Calculated properties

Q: What does collision-limit rate theory on CCSD(T)//ωB97X-D3(BJ) give for the gas-phase proton-transfer reaction In(OH)2Cl + H2O → In(OH)3 + HCl (remark: the same calculation in ωB97M-V missed its lab check on rates; no saddle was found, and the real rate may be far lower)?
A: The log10 of an upper bound on the rate constant in cm³ molecule⁻¹ s⁻¹ (100 °C, high-pressure limit) is -21.1, the log10 of an upper bound on the rate constant in cm³ molecule⁻¹ s⁻¹ (200 °C, high-pressure limit) is -18.6, the log10 of an upper bound on the rate constant in cm³ molecule⁻¹ s⁻¹ (300 °C, high-pressure limit) is -17.0 and the log10 of an upper bound on the rate constant in cm³ molecule⁻¹ s⁻¹ (400 °C, high-pressure limit) is -15.8.

Q: What does collision-limit rate theory on r2SCAN-D4//ωB97X-D3(BJ) give for the ligand redistribution ScBr3(g) + BCl3(g) → ScBr2Cl(g) + BBrCl2(g) (remark: not checked against measurements; no saddle was found, and the real rate may be far lower)?
A: The log10 of an upper bound on the rate constant in cm³ molecule⁻¹ s⁻¹ (100 °C, high-pressure limit) is -10.4, the log10 of an upper bound on the rate constant in cm³ molecule⁻¹ s⁻¹ (200 °C, high-pressure limit) is -10.0, the log10 of an upper bound on the rate constant in cm³ molecule⁻¹ s⁻¹ (300 °C, high-pressure limit) is -9.8 and the log10 of an upper bound on the rate constant in cm³ molecule⁻¹ s⁻¹ (400 °C, high-pressure limit) is -9.7.

Q: What does collision theory for hard spheres 5 Å across give for the insertion channel of the gas-phase SiHCl + PtCl2(CO)2 reaction leading to Pt(SiHCl2)Cl(CO)2 (remark: not checked against measurements; no saddle was found, and the real rate may be far lower; may be far slower at low pressure)?
A: The log10 of an upper bound on the rate constant in cm³ molecule⁻¹ s⁻¹ (100 °C, high-pressure limit) is -9.5, the log10 of an upper bound on the rate constant in cm³ molecule⁻¹ s⁻¹ (200 °C, high-pressure limit) is -9.5, the log10 of an upper bound on the rate constant in cm³ molecule⁻¹ s⁻¹ (300 °C, high-pressure limit) is -9.4 and the log10 of an upper bound on the rate constant in cm³ molecule⁻¹ s⁻¹ (400 °C, high-pressure limit) is -9.4.

Q: What does collision-limit rate theory on CCSD(T)//ωB97X-D3(BJ) give for the gas-phase protolysis WH3Br2 + H2 → WH4Br + HBr (remark: the same calculation in ωB97M-V missed its lab check on rates; no saddle was found, and the real rate may be far lower; strong spin-orbit coupling is left out)?
A: The log10 of an upper bound on the rate constant in cm³ molecule⁻¹ s⁻¹ (100 °C, high-pressure limit) is -29.2, the log10 of an upper bound on the rate constant in cm³ molecule⁻¹ s⁻¹ (200 °C, high-pressure limit) is -24.6, the log10 of an upper bound on the rate constant in cm³ molecule⁻¹ s⁻¹ (300 °C, high-pressure limit) is -21.7 and the log10 of an upper bound on the rate constant in cm³ molecule⁻¹ s⁻¹ (400 °C, high-pressure limit) is -19.6.

Q: What does collision-limit rate theory on PBE0-D3(BJ)//ωB97X-D3(BJ) give for the gas-phase proton-transfer reaction TaF5 + CH3SH → Ta(CH3S)F4 + HF (remark: the same calculation in ωB97M-V missed its lab check on rates; no saddle was found, and the real rate may be far lower)?
A: The log10 of an upper bound on the rate constant in cm³ molecule⁻¹ s⁻¹ (100 °C, high-pressure limit) is -17.8, the log10 of an upper bound on the rate constant in cm³ molecule⁻¹ s⁻¹ (200 °C, high-pressure limit) is -16.1, the log10 of an upper bound on the rate constant in cm³ molecule⁻¹ s⁻¹ (300 °C, high-pressure limit) is -15.0 and the log10 of an upper bound on the rate constant in cm³ molecule⁻¹ s⁻¹ (400 °C, high-pressure limit) is -14.2.

Task: estimate the collision theory for hard spheres 5 Å across result for the gas-phase reaction Al(CH3CH(CH3)O)(CH3)2 + B(OH)(OSiH3)2 → Al(OB(OSiH3)2)(CH3)2 + CH3CH(CH3)OH (second reactant: a molecular model of boron's hydroxyl; surface modeled: silica) (remark: not checked against measurements; no saddle was found, and the real rate may be far lower).
Answer: log10 of an upper bound on the rate constant in cm³ molecule⁻¹ s⁻¹ (100 °C, high-pressure limit) -9.5, log10 of an upper bound on the rate constant in cm³ molecule⁻¹ s⁻¹ (200 °C, high-pressure limit) -9.5, log10 of an upper bound on the rate constant in cm³ molecule⁻¹ s⁻¹ (300 °C, high-pressure limit) -9.5 and log10 of an upper bound on the rate constant in cm³ molecule⁻¹ s⁻¹ (400 °C, high-pressure limit) -9.4

Q: What does collision-limit rate theory on PW6B95-D3(BJ)//ωB97X-D3(BJ) give for the gas-phase protolysis InF3 + CH3CH(CH3)OH → In(CH3CH(CH3)O)F2 + HF (remark: the same calculation in ωB97M-V missed its lab check on rates; no saddle was found, and the real rate may be far lower; the pair may be trapped as a complex)?
A: The log10 of an upper bound on the rate constant in cm³ molecule⁻¹ s⁻¹ (100 °C, high-pressure limit) is -12.2, the log10 of an upper bound on the rate constant in cm³ molecule⁻¹ s⁻¹ (200 °C, high-pressure limit) is -11.9, the log10 of an upper bound on the rate constant in cm³ molecule⁻¹ s⁻¹ (300 °C, high-pressure limit) is -11.8 and the log10 of an upper bound on the rate constant in cm³ molecule⁻¹ s⁻¹ (400 °C, high-pressure limit) is -11.7.

Task: estimate the collision-limit rate theory on PBE0-D3(BJ)//ωB97X-D3(BJ) result for the gas-phase protolysis ScBr2F + HF → ScBrF2 + HBr (remark: the same calculation in ωB97M-V missed its lab check on rates; no saddle was found, and the real rate may be far lower).
Answer: log10 of an upper bound on the rate constant in cm³ molecule⁻¹ s⁻¹ (100 °C, high-pressure limit) -9.3, log10 of an upper bound on the rate constant in cm³ molecule⁻¹ s⁻¹ (200 °C, high-pressure limit) -9.2, log10 of an upper bound on the rate constant in cm³ molecule⁻¹ s⁻¹ (300 °C, high-pressure limit) -9.2 and log10 of an upper bound on the rate constant in cm³ molecule⁻¹ s⁻¹ (400 °C, high-pressure limit) -9.2

Task: estimate the collision-limit rate theory on PW6B95-D3(BJ)//ωB97X-D3(BJ) result for the gas-phase proton-transfer reaction Nb(OH)3F2 + H2O → Nb(OH)4F + HF (remark: the same calculation in ωB97M-V missed its lab check on rates; no saddle was found, and the real rate may be far lower).
Answer: log10 of an upper bound on the rate constant in cm³ molecule⁻¹ s⁻¹ (100 °C, high-pressure limit) -15.3, log10 of an upper bound on the rate constant in cm³ molecule⁻¹ s⁻¹ (200 °C, high-pressure limit) -14.1, log10 of an upper bound on the rate constant in cm³ molecule⁻¹ s⁻¹ (300 °C, high-pressure limit) -13.3 and log10 of an upper bound on the rate constant in cm³ molecule⁻¹ s⁻¹ (400 °C, high-pressure limit) -12.7

Q: What does collision-limit rate theory on ωB97M-V//ωB97X-D3(BJ) give for the ligand redistribution TiH3Cl(g) + BH3(g) → TiH4(g) + BH2Cl(g) (remark: not checked against measurements; no saddle was found, and the real rate may be far lower; the pair may be trapped as a complex)?
A: The log10 of an upper bound on the rate constant in cm³ molecule⁻¹ s⁻¹ (100 °C, high-pressure limit) is -24.9, the log10 of an upper bound on the rate constant in cm³ molecule⁻¹ s⁻¹ (200 °C, high-pressure limit) is -21.6, the log10 of an upper bound on the rate constant in cm³ molecule⁻¹ s⁻¹ (300 °C, high-pressure limit) is -19.4 and the log10 of an upper bound on the rate constant in cm³ molecule⁻¹ s⁻¹ (400 °C, high-pressure limit) is -17.9.

Q: What does collision-limit rate theory on PBE0-D3(BJ)//ωB97X-D3(BJ) give for the gas-phase ligand exchange Co(tmeda)Cl2 + Al(C2H5)3 → Co(tmeda)(C2H5)Cl + Al(C2H5)2Cl (tmeda: tetramethylethylenediamine) (remark: not checked against measurements; no saddle was found, and the real rate may be far lower; a second search found a slower path, over a saddle)?
A: The log10 of an upper bound on the rate constant in cm³ molecule⁻¹ s⁻¹ (100 °C, high-pressure limit) is -13.0, the log10 of an upper bound on the rate constant in cm³ molecule⁻¹ s⁻¹ (200 °C, high-pressure limit) is -12.1, the log10 of an upper bound on the rate constant in cm³ molecule⁻¹ s⁻¹ (300 °C, high-pressure limit) is -11.6 and the log10 of an upper bound on the rate constant in cm³ molecule⁻¹ s⁻¹ (400 °C, high-pressure limit) is -11.2.

Task: estimate the collision-limit rate theory on PBE0-D3(BJ)//ωB97X-D3(BJ) result for the gas-phase protolysis Zr(NH2)F3 + NH3 → Zr(NH2)2F2 + HF (remark: the same calculation in ωB97M-V missed its lab check on rates; no saddle was found, and the real rate may be far lower).
Answer: log10 of an upper bound on the rate constant in cm³ molecule⁻¹ s⁻¹ (100 °C, high-pressure limit) -25.0, log10 of an upper bound on the rate constant in cm³ molecule⁻¹ s⁻¹ (200 °C, high-pressure limit) -21.6, log10 of an upper bound on the rate constant in cm³ molecule⁻¹ s⁻¹ (300 °C, high-pressure limit) -19.4 and log10 of an upper bound on the rate constant in cm³ molecule⁻¹ s⁻¹ (400 °C, high-pressure limit) -17.8